Simulation summary

Ni substituting for Al at the Σ3 (112)[1-10] symmetric tilt grain boundary in CsCl-type RuAl, one solute atom per 0.87 nm²; GGA-PBEsol (remark: not checked against measurements; a lower, rearranged form isn't counted); segregation energy from a substitutional site in bulk RuAl (negative if bound) (most stable site): -0.26 eV